First-principles data

* reactant complex of the gas-phase reaction Hf(MeCp)2(CH3)2 + SiF(OH)(OSiH3)2 → Hf(OSiF(OSiH3)2)(MeCp)(CH3)2 + MeCpH, singlet; second reactant: a molecular model of a silanol beside a fluoride; surface modeled: silica; MeCpH: 1-methylcyclopentadiene: ωB97X-D3(BJ) Hf-C internuclear distance for the bond broken in going from reactants to products 2.48 Å, Mayer bond order (MBO) of the Hf–C bond cleaved during the reaction 1.53, H-O internuclear distance for the bond broken in going from reactants to products 0.97 Å, Mayer bond order (MBO) of the H–O bond cleaved during the reaction 0.91, separation of the hafnium and oxygen atoms between which the reaction forms a bond 5.38 Å, Mayer bond order of the new Hf–O bond made by the reaction 0.00